CsLaO6Th2 (P21/m); hybrid DFT (HSE06); formation energy -3.4 eV per atom
BiOY (P4/nmm); DFT (r2SCAN); formation energy -2.3 eV per atom